DFT results

TASK run on regular O atom (as a self-trapping site) near the interface of amorphous HfO2 on amorphous InGaZn4O7, distance to interface 2 = 3.6 Å, in a-HfO2, Hf coordination number 3 (remark: one site in one model; shallow levels aren't counted) finished: energetically favored charge state with the Fermi level at the top of the valence band of amorphous InGaZn4O7 = 1 e, stable charge state with the Fermi level at the conduction band minimum of a-InGaZn4O7 = 0.00 e
TASK run on C on O's site near the interface of amorphous Al2O3 on amorphous InGaZn4O7, 0.3 Å into the amorphous Al2O3 from interface 1 (remark: one site in one model; shallow levels aren't counted; includes a wider rearrangement of the stack; its depth differs with its charge) finished: energetically favored charge state with the Fermi level at the top of the valence band of amorphous InGaZn4O7 = 6 e, stable charge state with the Fermi level at the conduction band minimum of a-InGaZn4O7 = -2 e